Calculated properties

Hg7S5Te2 (No. 160)
functional: PET-MAD-S 1.6 (machine-learned potential)
C44: 11.01 GPa
Voigt-Reuss-Hill Poisson ratio ν_VRH: 0.370
speed of sound (longitudinal, polycrystalline): 2.951 km/s
polycrystalline shear wave velocity: 1.341 km/s
Debye temperature derived from elastic moduli: 147.2 K